Calculated properties

Task: estimate the r2SCAN on HSE06 geometries result for the gold-selenium pair (Au_Si–Se_Si) in diamond cubic Si (charge 0, spin 1/2, about Cs symmetry) (remark: sensitive to the k-mesh).
Answer: net spin on all the Au atoms 0.19 electrons, net spin on all the Se atoms 0.01 electrons and net spin on all the Si atoms 0.80 electrons

Task: estimate the PBEsol on HSE06 geometries result for a gold substitutional on germanium in rutile GeO2 [#136] (charge -1, spin 1, about D2h symmetry).
Answer: net spin on all the Au atoms 0.91 electrons, net spin on all the Ge atoms 0.09 electrons and net spin on all the O atoms 1.01 electrons